Computed values

trigonal Ba₂SeH₂(101̄1) surface (space group P3̄m1), film 17.3 angstroms in thickness by HSE06 → distance between the film's outermost nuclei 16.42 Å, shortest distance between two atoms 2.472 Å
tetragonal SrZrPd₂ (space group P4/mmm), neutral Pd-site vacancy, supercell size: 32 atoms, reference: pure elements by r²SCAN → formation energy 2.03 eV
tetragonal Sc₂TiSnN (space group P4/mmm), P-for-N substitution, substitution level 1/6 by r²SCAN → lattice constant a 4.558 Å, lattice constant c 4.189 Å, mean distance from the doped site to its 6 nearest neighbours 2.384 Å, change in volume per atom 4.634 %
Ba3Cr2S6 (space group R-3c), N substituting for S, 1 in 24 by r2SCAN+rVV10 (remark: not the ground state) → substitution energy 2.79 eV
rhombohedral ordered Ba₀.₂₅Ca₀.₇₅Zr₀.₅Ti₀.₅O₃ (space group R3m) by LAK (remark: doubtful: it includes the strain energy of another functional's geometry) → formation energy -3.47 eV/atom
orthorhombic Cs₂SnBrCl₃I₂ (space group Fmm2) by r²SCAN (remark: doubtful) → hole mass (harmonic mean over directions) 1.018 m_e
Ga6AlN3P4 (space group R3m), neutral N-on-P antisite (site 2 of 4), 56-atom cell, from the pure elements by HSE06 (remark: doubtful: it includes the strain energy of another functional's geometry) → formation energy 0.13 eV
triclinic HgVO₃ (space group P1̄), isolated sheet, number of layers: 2 by rVV10 → electron affinity 5.79 eV
Hf₂TiS₆, isolated sheet by r2SCAN+D3(BJ) → ionization potential 6.55 eV
monoclinic PdNi₂Se₂ (space group C2/m), Mg-for-Ni substitution, substitution level 1/16 by PBEsol → density of states within about 0.4 eV of the Fermi level 0.714 states/eV per atom
orthorhombic ordered Cd₀.₅Hg₀.₅Te(100) surface (space group Pnma), film 11.6 angstroms in thickness by HSE06 → calculated smallest direct gap 1.605 eV
cubic ordered Mg₂Si₀.₂₅Ge₀.₇₅ (space group Pm3̄m) by r²SCAN → density 2.859 g/cm³, mean distance to the nearest neighbour 2.746 Å, lattice constant a 6.348 Å, mean distance from Ge to its 8 nearest neighbours 2.750 Å, mean distance from Si to its 8 nearest neighbours 2.745 Å
Y2CN2O2 (space group P-3m1) by MACE-MPA-0 (machine-learned potential) → formation energy -2.29 eV/atom
tetragonal TiRh₄ZnInGa (space group I4̄m2) by r²SCAN → volume 14.5 Å³/atom
monoclinic LiFeAl₂O₆(010) surface (space group C2/m), film 4.2 angstroms in thickness by HSE06 (remark: not the ground state) → calculated band gap 2.37 eV
FePd8 (space group I4/mmm), (110) surface, 11.6 Å film by HSE06 → magnetic moment 0.73 μB/atom
rhombohedral Sc₂AsTe (space group R3̄m), Br-for-Te substitution, substitution level 1/7 by r2SCAN+SOC → density of states within about 0.4 eV of the Fermi level 0.474 states/eV per atom
MnFe4Ni (space group Amm2), (010) surface, 7.1 Å film by PBEsol → work function 4.12 eV
triclinic Sn₃Ge₄ (space group P1̄), Si-for-Sn substitution (site 3 of 3), substitution level 1/12 by HSE06 (remark: doubtful: it includes the strain energy of another functional's geometry) → substitution energy 0.18 eV
tetragonal CeS₂ (cerium disulfide) (space group P4/nmm), (100) face, film 16.0 angstroms in thickness by PBEsol → ionization potential 6.31 eV
hexagonal MnCoGe(101̄0) surface (space group P6₃/mmc), film 10.4 angstroms in thickness by PBEsol → work function 4.82 eV
rhombohedral Sr₄Pt₂Au(101̄1) surface (space group R3̄m), film 8.8 angstroms in thickness by r2SCAN+rVV10 (remark: doubtful: it includes the strain energy of another functional's geometry) → surface energy 0.67 J/m2
orthorhombic Cs₂HfBr₂Cl₃I (space group Fmm2) by LDA (remark: doubtful) → electron effective mass 1.46 m_e
Cr3Si-type Mo₃Pt, Pd-for-Pt substitution, substitution level 1/8 by HSE06 → substitution energy 0.80 eV